Relaxed structures from a DFT study of the aqueous oxidation of the In-P bond of In(OH)2(H2O)-PH2 (a cluster model of InP) by H2O2 with H3O⁺; 3 further explicit waters, its parts already together, multistep oxidation

They can include metastable forms and fragments. Learned potentials proposed many of the starting structures.

An intermediate (17 H, 1 In, 9 O and 1 P atoms, charge +1, singlet), relaxed in B3LYP-D4 in a continuum of water:
28
pbc="F F F"
O 1.739 -0.737 -0.048
In -0.291 -0.125 0.018
O -2.305 0.36 0.416
O -0.856 -1.734 -1.504
P -0.009 1.773 -1.869
O -0.725 3.171 -1.507
O 2.076 -1.903 2.307
O -0.503 -1.711 1.646
O 1.573 -2.795 -1.726
O 0.206 1.41 1.691
O -1.923 2.901 0.791
H 2.31 0.001 -0.311
H -2.849 0.147 -0.358
H -1.506 -2.368 -1.159
H -0.029 -2.261 -1.708
H 1.316 2.132 -2.188
H -0.489 1.45 -3.154
H 0.387 -1.892 2.06
H 2.133 -1.463 1.41
H -2.266 1.955 0.665
H 1.807 -2.022 -1.134
H -1.097 -1.441 2.365
H 2.486 -2.774 2.198
H 2.024 -2.627 -2.567
H 1.098 1.786 1.614
H -0.42 2.164 1.602
H -1.22 3.148 -0.623
H -2.666 3.456 1.072

An intermediate (17 H, 1 In, 9 O and 1 P atoms, charge +1, singlet), relaxed in B3LYP-D4 in a continuum of water:
28
pbc="F F F"
O -1.327 0.848 1.416
In 0.156 -0.062 0.2
O -1.462 3.051 -0.052
O 1.45 -0.851 1.659
P 1.416 -0.775 -1.986
O -1.248 0.751 -1.569
O -3.234 -0.993 1.331
O -1.147 -1.943 -0.017
O 2.786 -1.583 -1.857
O 3.581 -1.796 0.54
O 1.08 2.074 0.071
H -1.528 1.655 -1.3
H -1.987 3.822 0.207
H 2.777 -1.434 1.049
H 1.601 -0.207 2.367
H 0.602 -1.552 -2.833
H 1.692 0.325 -2.822
H -2.623 -0.203 1.426
H -3.974 -0.688 0.784
H -0.759 -2.719 0.42
H 1.668 2.226 -0.687
H -2.066 0.237 -1.661
H 3.13 -1.699 -0.883
H -1.574 2.356 0.657
H -2.011 -1.758 0.453
H 3.672 -2.723 0.812
H -0.991 0.948 2.32
H 0.319 2.693 -0.043

The products' complex (17 H, 1 In, 9 O and 1 P atoms, charge +1, singlet), relaxed in B3LYP-D4 in a continuum of water:
28
pbc="F F F"
O 0.702 -0.452 -2.174
In 0.683 0.563 -0.16
O -1.477 -0.085 0.122
O 0.082 2.319 -1.108
P -1.696 -3.043 -1.028
O 2.889 1.208 -0.387
O 1.287 -1.191 0.78
O 0.672 1.636 1.865
O -0.855 -2.555 -2.184
O -2.556 2.128 -0.879
O 1.072 -0.549 3.336
H 0.408 0.134 -2.89
H -1.709 -0.313 1.036
H 0.48 3.086 -0.669
H 3.065 1.74 -1.181
H -2.937 -2.399 -0.895
H -2.021 -4.407 -1.131
H 0.09 -1.251 -2.193
H 2.166 -1.455 0.469
H -0.164 2.093 2.056
H 0.788 0.944 2.577
H -2.064 0.679 -0.147
H 1.243 -0.924 2.42
H 3.515 0.465 -0.427
H -1.587 2.363 -0.99
H -2.911 2.77 -0.246
H -1.089 -2.918 0.231
H 1.923 -0.587 3.799

The products' complex (17 H, 1 In, 9 O and 1 P atoms, charge +1, singlet), relaxed in B3LYP-D4 in a continuum of water:
28
pbc="F F F"
O -1.681 -0.447 -0.656
In -0.058 0.597 0.123
O 1.249 -1.013 -0.822
O -0.072 -0.484 2.094
P 0.399 -3.763 0.643
O -0.554 -1.847 -2.602
O 1.624 1.646 0.76
O 0.523 3.686 2.039
O 0.747 -2.96 1.876
O -1.426 2.111 1.152
O 0.01 1.846 -1.84
H -2.425 0.153 -0.815
H 0.762 -1.389 -1.608
H 0.237 -1.439 2.024
H -0.56 -1.364 -3.441
H -0.026 -5.07 0.936
H -0.639 -3.214 -0.126
H 0.657 4.522 1.567
H 2.182 1.873 0.002
H 1.077 3.007 1.55
H -0.957 -0.518 2.492
H 2.106 -0.691 -1.145
H -0.833 1.852 -2.324
H -1.134 -1.315 -1.981
H -2.064 2.53 0.553
H -0.846 2.845 1.511
H 1.463 -3.935 -0.258
H 0.239 2.781 -1.704

The reactants' complex (17 H, 1 In, 9 O and 1 P atoms, charge +1, singlet), relaxed in B3LYP-D4 in a continuum of water:
28
pbc="F F F"
O 0.903 0.734 -0.514
In -0.9 0.921 0.567
O -1.198 -1.312 0.044
O 0.399 0.115 2.369
P -3.06 1.378 1.761
O -0.082 -1.668 -2.359
O 0.292 -0.339 -2.78
O -1.755 1.359 -1.632
O 2.287 -1.102 0.74
O 2.218 -2.697 -1.516
O -0.171 3.196 0.854
H 1.88 -0.352 0.208
H -2.136 -1.56 0.03
H -0.112 -0.447 2.974
H 1.115 -0.456 2
H -2.415 1.949 2.893
H -3.112 0.074 2.326
H 0.795 -2.1 -2.122
H 0.603 0.097 -1.91
H -0.845 -1.505 -0.87
H -2.695 1.133 -1.728
H -1.275 0.779 -2.261
H 3.192 -0.822 0.946
H 1.342 1.587 -0.647
H 2.305 -2.229 -0.649
H -0.521 3.59 1.671
H 2.155 -3.639 -1.297
H 0.792 3.316 0.904

An intermediate (17 H, 1 In, 9 O and 1 P atoms, charge +1, singlet), relaxed in B3LYP-D4 in a continuum of water:
28
pbc="F F F"
O -1.154 0.255 -0.652
In -0.574 -0.348 1.272
O 0.416 1.71 1.516
O 1.495 -1.131 1
P -1.649 -0.967 3.431
O -1.188 -2.482 0.027
O -2.171 -2.113 -0.964
O 1.007 0.027 -2.162
O 1.131 -2.542 -1.285
O -1.499 3.07 0.111
O 2.508 1.092 -0.145
H -1.474 1.175 -0.599
H -0.208 2.339 1.071
H 1.513 -1.79 0.26
H 2.067 -0.386 0.679
H -2.895 -1.238 2.801
H -1.978 0.384 3.731
H -2.265 3.391 0.615
H -1.99 -1.127 -1.034
H 0.857 0.346 -3.064
H 1.619 -3.22 -1.776
H 0.147 0.172 -1.661
H -0.377 -2.675 -0.522
H 1.159 -1.706 -1.816
H -1.242 3.816 -0.454
H 1.227 1.704 0.952
H 3.408 1.406 -0.319
H 2.112 0.838 -1.015

An intermediate (17 H, 1 In, 9 O and 1 P atoms, charge +1, singlet), relaxed in B3LYP-D4 in a continuum of water:
28
pbc="F F F"
O 0.53 1.77 -0.899
In -1.056 0.822 0.188
O -2.007 -1.246 0.644
O 0.487 0.13 1.742
P -2.584 2.258 1.589
O -0.174 -0.856 -1.396
O 0.283 -0.156 -2.571
O -2.46 0.784 -1.727
O 2.662 0.697 0.226
O 2.074 -1.877 -0.443
O 0.215 -2.589 1.467
H 1.992 1.254 -0.267
H -1.304 -1.877 0.942
H 0.446 -0.849 1.857
H 1.391 0.316 1.384
H -2.912 3.121 0.505
H -1.518 3.08 2.05
H 0.664 -1.295 -1.056
H 0.496 0.74 -2.151
H -2.626 -1.172 1.388
H -1.931 0.627 -2.53
H -2.892 1.643 -1.867
H 3.429 1.259 0.413
H 0.34 2.704 -1.07
H 2.504 -1.016 -0.219
H 2.657 -2.324 -1.076
H 0.342 -3.346 2.058
H 0.952 -2.603 0.817
